Calculated properties

compound	symmetry	method	remark	formation energy [eV per atom]
Ca3Zn9In2Ga	Fmm2	SevenNet-0 (machine-learned potential)	-	-0.28
Co5Cu2	Immm	DFT (r2SCAN)	-	0.09
Mo3Ru2Ni	P-6m2	DFT (r2SCAN)	-	0.13
La4Se3S5	P1	GAM	-	-1.50
Zr3Sb4	I4/mmm	vdW-DF2	-	-0.34
PbRuO3	P6_3mc	DFT-PBEsol	-	-1.04
TiNiAs	Pnma	DFT-PBEsol	-	-0.83
BaMg2Ga6	Immm	DFT-PBEsol	-	-0.27
SrAu4CuGa2	R-3m	PET-OMat-S (machine-learned potential)	-	-0.36
Co2PtNiCu4	P3m1	r2SCAN+rVV10	doubtful: it includes the strain energy of another functional's geometry	0.09
Sc4Ni2GaGe4	C2/m	DFT-PBEsol	-	-0.83
VFe2Pt6	Fmmm	MACE-MPA-0 (machine-learned potential)	-	-0.36
Ru9Ir7	P3m1	DFT-PBEsol	-	-0.01
Sc2Pt2Ga3Al	Cm	DFT (r2SCAN)	-	-0.99
TaMoSe4	Pm	optPBE-vdW	doubtful: it includes the strain energy of another functional's geometry	-0.71
InAlPSb	P3m1	DFT (r2SCAN)	-	-0.31
BaCuCrTeS2	P21/m	r2SCAN+rVV10	doubtful: it includes the strain energy of another functional's geometry	-1.19
GeSi8C	Cm	MACE-MPA-0 (machine-learned potential)	-	0.15
Sr3Al2As4	C2/m	PET-OMat-S (machine-learned potential)	-	-0.91
ZrCoNiZn	F-43m	OFR2	doubtful: it includes the strain energy of another functional's geometry	-0.31
Hg3Zn2Se2Te3	Cm	PET-OMAD-S (machine-learned potential)	-	-0.28
ZrMn6AlSn5	P-6m2	DFT (r2SCAN)	-	-0.17
Au5Cu4Ga2	C2/m	PET-OMat-S (machine-learned potential)	-	-0.09
Sc6GeS5	C2/m	hybrid DFT (HSE06)	-	-1.88